Compound	Case	Method	Remark	Result
amorphous indium-zinc oxide (5:1 In:Zn)	O atom (neighbours In at 2.18 Å (which has 6 O), In at 2.18 Å (6 O), In at 2.39 Å (6 O), In at 2.50 Å (6 O)), melt-quench model no. 2, without defects, 1 eV smearing, energy calibration from the experimental ZnO peak position	LAK with a full core hole on r2SCAN geometries	not checked against measurements; a learned potential made the glass	σ_peak (O K-edge absorption, 1st of 3 peaks) 1.11 Mb; maximum cross-section σ_max of O K-edge absorption peak 2 of 3 0.69 Mb; maximum cross-section of the 3rd of 3 peaks in the O K-edge absorption spectrum 0.70 Mb
amorphous In-Ga-Zn oxide (In:Ga:Zn = 2:1:3)	O atom (of a hydroxyl; neighbours In at 2.16 Å (which has 6 O), In at 2.22 Å (5 O), Zn at 2.28 Å (5 O); H at 0.964 Å; 0.96 Å from the defect) at interstitial H (charge +1; as a hydroxyl; nearest metals In at 2.7 Å, In at 2.8 Å, Zn at 2.8 Å, Zn at 2.8 Å and Ga at 3.1 Å), 1 eV broadening, energy scale calibrated to ZnO's measured peak	r2SCAN with a full core hole	not checked against measurements; a learned potential made the glass; includes a lasting rearrangement of the glass	σ_peak (O K-edge absorption, 1st of 2 peaks) 1.39 Mb; maximum cross-section σ_max of O K-edge absorption peak 2 of 2 1.03 Mb
amorphous In-Zn oxide (In:Zn = 1:2)	O atom (neighbours Zn at 1.87 Å (which has 3 O), Zn at 1.99 Å (4 O), Zn at 2.00 Å (4 O), Zn at 2.03 Å (4 O); 2.8 Å from the defect) at an O vacancy (charge +2; the missing O was bonded to 1 In and 3 Zn; nearest metals Zn at 1.6 Å, Zn at 2.2 Å, Zn at 2.2 Å, In at 3.2 Å and In at 3.3 Å), 1 eV broadening, energy scale calibrated to ZnO's measured peak	r2SCAN with a full core hole	not checked against measurements; a learned potential made the glass; includes a lasting rearrangement of the glass	σ_peak (O K-edge absorption, 1st of 4 peaks) 1.09 Mb; maximum cross-section σ_max of O K-edge absorption peak 2 of 4 0.95 Mb; maximum cross-section of the 3rd of 4 peaks in the O K-edge absorption spectrum 0.47 Mb; maximum cross-section of the 4th of 4 peaks in the O K-edge absorption spectrum 0.45 Mb
amorphous In-Ga-Zn oxide (In:Ga:Zn = 2:3:1)	O atom (neighbours In at 2.09 Å (which has 5 O), In at 2.09 Å (5 O), Ga at 2.09 Å (6 O)), defect-free, quenched sample 4, 1 eV broadening, energy scale calibrated to ZnO's measured peak	r2SCAN with half a core hole	not checked against measurements; a learned potential made the glass	σ_peak (O K-edge absorption, 1st of 4 peaks) 0.85 Mb; maximum cross-section σ_max of O K-edge absorption peak 2 of 4 1.14 Mb; maximum cross-section of the 3rd of 4 peaks in the O K-edge absorption spectrum 0.76 Mb; maximum cross-section of the 4th of 4 peaks in the O K-edge absorption spectrum 0.48 Mb
amorphous Ga-Zn oxide (Ga:Zn = 2:1)	O atom (neighbours Ga at 1.85 Å (which has 4 O), Ga at 1.86 Å (4 O), Ga at 1.93 Å (3 O); 3.13 Å from the defect) at an O vacancy (charge 0; the missing O was bonded to 3 Ga; nearest metals Ga at 1.4 Å, Ga at 1.6 Å, Ga at 2.3 Å, Ga at 3.4 Å and Zn at 3.4 Å), 1 eV broadening, energy scale calibrated to ZnO's measured peak	r2SCAN with half a core hole	not checked against measurements; a learned potential made the glass	σ_peak (O K-edge absorption, 1st of 3 peaks) 1.02 Mb; maximum cross-section σ_max of O K-edge absorption peak 2 of 3 1.40 Mb; maximum cross-section of the 3rd of 3 peaks in the O K-edge absorption spectrum 0.48 Mb
amorphous InGaZnO4 (cooled at 270 K/ps)	O atom (neighbours Zn at 1.99 Å (which has 3 O), Ga at 1.99 Å (5 O), Ga at 2.05 Å (5 O), In at 2.20 Å (6 O); 2.74 Å from the defect) at an O vacancy (charge 0; the missing O was bonded to 1 Ga and 2 Zn; nearest metals Ga at 1.5 Å, Zn at 1.7 Å, Zn at 1.9 Å, Ga at 2.7 Å and Ga at 2.7 Å), 1 eV broadening, energy scale calibrated to ZnO's measured peak	r2SCAN with a full core hole	not checked against measurements; a learned potential made the glass; includes a lasting rearrangement of the glass	σ_peak (O K-edge absorption, 1st of 4 peaks) 1.49 Mb; maximum cross-section σ_max of O K-edge absorption peak 2 of 4 0.69 Mb; maximum cross-section of the 3rd of 4 peaks in the O K-edge absorption spectrum 0.49 Mb; maximum cross-section of the 4th of 4 peaks in the O K-edge absorption spectrum 0.31 Mb
amorphous Ga-Zn oxide (Ga:Zn = 5:1)	O atom (of a hydroxyl; neighbours Ga at 1.89 Å (which has 4 O), Ga at 1.90 Å (4 O); H at 0.991 Å; 0.99 Å from the defect) at interstitial H (charge +1; as a hydroxyl; nearest metals Ga at 2.4 Å, Ga at 2.5 Å, Ga at 2.7 Å, Ga at 3.1 Å and Ga at 3.4 Å), 1 eV broadening, energy scale calibrated to ZnO's measured peak	r2SCAN with half a core hole	not checked against measurements; a learned potential made the glass; includes a lasting rearrangement of the glass	σ_peak (O K-edge absorption, 1st of 3 peaks) 0.81 Mb; maximum cross-section σ_max of O K-edge absorption peak 2 of 3 1.59 Mb; maximum cross-section of the 3rd of 3 peaks in the O K-edge absorption spectrum 0.82 Mb
a-InGaZnO (In:Ga:Zn = 1:4:1)	O atom (neighbours Ga at 1.83 Å (which has 4 O), Ga at 1.92 Å (5 O), Ga at 1.98 Å (5 O)), melt-quench model no. 1, without defects, 1 eV smearing, energy calibration from the experimental ZnO peak position	r2SCAN with a full core hole	not checked against measurements; a learned potential made the glass	σ_peak (O K-edge absorption, 1st of 4 peaks) 0.96 Mb; maximum cross-section σ_max of O K-edge absorption peak 2 of 4 0.89 Mb; maximum cross-section of the 3rd of 4 peaks in the O K-edge absorption spectrum 0.58 Mb; maximum cross-section of the 4th of 4 peaks in the O K-edge absorption spectrum 0.46 Mb
amorphous In-Ga-Zn oxide (In:Ga:Zn = 3:2:1)	O atom (neighbours Ga at 1.87 Å (which has 5 O), Zn at 2.02 Å (4 O), Zn at 2.03 Å (5 O), In at 2.20 Å (6 O)), defect-free, quenched sample 1, 1 eV broadening, energy scale calibrated to ZnO's measured peak	LAK with a full core hole on r2SCAN geometries	not checked against measurements; a learned potential made the glass	σ_peak (O K-edge absorption, 1st of 4 peaks) 0.87 Mb; maximum cross-section σ_max of O K-edge absorption peak 2 of 4 0.98 Mb; maximum cross-section of the 3rd of 4 peaks in the O K-edge absorption spectrum 0.96 Mb; maximum cross-section of the 4th of 4 peaks in the O K-edge absorption spectrum 0.40 Mb
a-InGaZnO (In:Ga:Zn = 5:1:6)	O atom (neighbours Ga at 1.86 Å (which has 3 O), Zn at 1.96 Å (4 O), Zn at 2.02 Å (5 O), Zn at 2.03 Å (5 O); 2.9 Å from the defect) at an O vacancy (charge 0; the missing O was bonded to 1 In, 1 Ga and 2 Zn; nearest metals Ga at 1.4 Å, Zn at 1.6 Å, Zn at 1.7 Å, In at 2.7 Å and Zn at 3.3 Å), 1 eV broadening applied, energy calibrant: measured ZnO peak	r2SCAN with a full core hole	not checked against measurements; a learned potential made the glass	absorption cross-section at the only O K-edge peak 1.22 Mb
amorphous indium-gallium oxide (1:5 In:Ga)	O atom (neighbours Ga at 1.93 Å (which has 4 O), Ga at 2.17 Å (6 O), In at 2.21 Å (6 O), In at 2.22 Å (5 O)), melt-quench model no. 2, without defects, 1 eV smearing, energy calibration from the experimental ZnO peak position	LAK with a full core hole on r2SCAN geometries	not checked against measurements; a learned potential made the glass	σ_peak (O K-edge absorption, 1st of 3 peaks) 1.12 Mb; maximum cross-section σ_max of O K-edge absorption peak 2 of 3 0.79 Mb; maximum cross-section of the 3rd of 3 peaks in the O K-edge absorption spectrum 0.35 Mb
a-InGaZnO (In:Ga:Zn = 2:1:1)	O atom (neighbours Ga at 1.81 Å (which has 4 O), In at 2.11 Å (5 O), In at 2.13 Å (5 O)), melt-quench model no. 5, without defects, 1 eV smearing, energy calibration from the experimental ZnO peak position	LAK with a full core hole on r2SCAN geometries	not checked against measurements; a learned potential made the glass	σ_peak (O K-edge absorption, 1st of 3 peaks) 0.86 Mb; maximum cross-section σ_max of O K-edge absorption peak 2 of 3 1.01 Mb; maximum cross-section of the 3rd of 3 peaks in the O K-edge absorption spectrum 0.36 Mb